When orthorhombic Tb2In3Sn3 [Pmmm] is calculated with r²SCAN+rVV10 (remark: 4f moments left out), the net magnetic moment is 0.00 μB/atom.

We ran DFT-r2SCAN on Fe47ZnGe16 [I4/mmm] and found that its net magnetic moment is 1.92 μB/atom.